| Formula | Space group | System | Method | Remark | Result |
|---|---|---|---|---|---|
| bare Ru(0001) | - | N atom (in C8H20N2Si; bonded to H, C and Si, and to Ru of the surface) of reacted SiH2(NHtBu)2 (split into C8H21N2Si (on Ru) and H (on Ru)), coverage 0.63 per nm² | RPBE ΔSCF on r2SCAN+rVV10 geometries | not checked against measurements; other products may be lower | core-level N 1s binding-energy shift (relative to N bonded to H, C and Si in gaseous SiH2(NHtBu)2, after adding the adsorbate-free surface's work function) -0.13 eV |
| Si | - | S substitutional complexed with a N substitutional (S_Si–N_Si), charge +1, atom: N with 3 Si at 1.83 to 1.84 Å, part of the defect | PBEsol ΔSCF on r2SCAN geometries | such values missed their lab check; one k-point can split like atoms by about 0.3 eV | core-level N 1s binding-energy shift (relative to N on Si's site at charge -1) 0.74 eV |
| Al2O3 (amorphous, 7.2 surface F per nm²) | - | N atom (bonded to 2 C and Si, and to Al of the surface) of intact adsorbed SiMe3(NMe2), surface coverage 0.90 nm⁻² | PBEsol ΔSCF on r2SCAN+rVV10 geometries | not checked against measurements; one small patch, and a learned potential made the glass; the surface is metastable, as it has a lower form; a bond of the surface opens | core-level N 1s binding-energy shift (relative to N bonded to 2 C and Si in gaseous SiMe3(NMe2)) 2.32 eV |
| beta-Si3N4 | P6_3/m | O at an interstitial site complexed with a Si antisite on the N site (O_i–Si_N), charge -3, on the N site with 3 Si at 1.73 to 1.74 Å, atom: N with 3 Si at 1.67 to 1.88 Å, 2.8 Å from the defect | HSE06 ΔSCF on r2SCAN geometries | such values missed their lab check | core-level N 1s binding-energy shift (relative to the same site in the perfect crystal) -2.63 eV; core-level N 1s binding-energy shift (relative to the mean over N's sites in the perfect crystal) -2.53 eV |
| α-cristobalite SiO2(101) with 4.9 Q³ silanols/nm² | - | N atom (in a molecule with no bond to the surface; bonded to 2 C and Si; accepting an H bond from O) of intact adsorbed SiH3(NiPr2), surface coverage 0.61 nm⁻² | r2SCAN ΔSCF on r2SCAN+rVV10 geometries | not checked against measurements | core-level N 1s binding-energy shift (relative to N bonded to 2 C and Si in gaseous SiH3(NiPr2)) 0.48 eV; initial-state part of the N 1s shift (relative to N bonded to 2 C and Si in gaseous SiH3(NiPr2)) 1.23 eV; final-state (screening) part of the N 1s shift (relative to N bonded to 2 C and Si in gaseous SiH3(NiPr2)) -0.75 eV |
| Al2O3 on GaN(0001) | - | N atom (bonded to 4 Ga at 1.94 to 1.96 Å; 6.2 Å into the GaN from the interface at the N face (000-1) of GaN) in a stack | PBEsol ΔSCF on HSE06 geometries | atoms' shifts narrowly missed their lab check; one small model of the interface; the glass has partly ordered | core-level N 1s binding-energy shift (relative to the mean line inside the GaN) 0.00 eV; initial-state part of the N 1s shift (relative to the mean line inside the GaN) 0.00 eV; final-state (screening) part of the N 1s shift (relative to the mean line inside the GaN) 0.00 eV |
| clean (001) face of HfO2 in the monoclinic phase | - | N atom (bonded to 2 C, and to Hf of the surface) of intact adsorbed pyridine, surface coverage 0.95 nm⁻² | HSE06 ΔSCF on r2SCAN+rVV10 geometries | not checked against measurements; the surface is metastable, as it has a lower form; a bond of the surface opens | core-level N 1s binding-energy shift (relative to N bonded to 2 C in gaseous pyridine) 1.26 eV |
| sinoite (Si2N2O) | - | N antisite on the O site complexed with a N antisite on the O site (N_O–N_O), charge 0, atom: N with 1 N at 1.57 Å and 2 Si at 1.74 Å, part of the defect | PBEsol ΔSCF on r2SCAN geometries | such values missed their lab check | core-level N 1s binding-energy shift (relative to the perfect crystal) 0.54 eV |